{"compound": "Y7C2Bi3", "space_group": "Cmmm", "method": "r2SCAN+rVV10", "relative change in magnetic moment per unit volumetric strain, (dM/M)/(dV/V)": 3.14, "K [GPa]": 66.1}